B segregated at the fcc Ir Σ5 (310)[001] symmetric tilt GB, 1.07 solute atoms per nm² | PBEsol (remark: the same calculation in r2SCAN missed its lab check) | E_seg at the most stable site (reference: most stable site in bulk Ir, negative = bound) -1.95 eV